Crystal, Symmetry, Functional, Result
Sn2NbTi, No. 166, r2SCAN, net magnetic moment μ 0.00 μ_B/atom
V2RuO5, No. 1, r2SCAN+U, formation energy -2.04 eV atom⁻¹
layered hexagonal AlN, No. 194, DD-r2SCANH, DD-r²SCANH E_g(min. direct) − E_g(fundamental) 0.00 eV
In2AgY2, No. 11, r2SCAN, volume 25.5 A^3/atom